DFT results

1. Ca3Mg4 in P63/m, (0001) surface, 8.2 Å film: AM05 calculated energy band gap 0.00 eV
2. V$_{4}$Ru$_{4}$Ni$_{5}$ in I4/m, (100) slab, 9.2 Å slab: HISS calculated energy band gap 0.00 eV
3. La$_{4}$CoBi$_{2}$ in Cmmm: BEEF-vdW calculated energy band gap 0.00 eV
4. Ba$_{2}$MgS$_{2}$I$_{2}$ in I4/mmm, (100) slab, 5.0 Å slab: HSE06 calculated energy band gap 3.88 eV
5. Ti$_{4}$RhAg, slab cut parallel to the (110) plane, roughly 8 angstroms thick: HISS calculated energy band gap 0.00 eV
6. Ta$_{3}$Pd in Cmmm, (010) slab, 11.0 Å slab: HSE06 calculated energy band gap 0.00 eV
7. GaAl2B2As5 in R3m: HSE06 calculated energy band gap 1.02 eV
8. TiAl$_{2}$ in Pmmn: HSEsol calculated energy band gap 0.00 eV
9. Y$_{2}$Hf$_{2}$N$_{3}$ in C2/m, (001) slab, 16.4 Å slab: EV93 calculated energy band gap 0.00 eV
10. InAlSbAs in P3m1, (11$\bar{2}$0) slab, 8.6 Å slab: GW (G0W0@r²SCAN) calculated energy band gap 2.30 eV
11. ZrNb$_{2}$Mo in P4/mmm, (110) slab, 4.6 Å slab: HSE03 calculated energy band gap 0.00 eV
12. Sr2ScBiO6 in R-3, (11-20) surface, 11.6 Å film: HSE06 calculated energy band gap 2.89 eV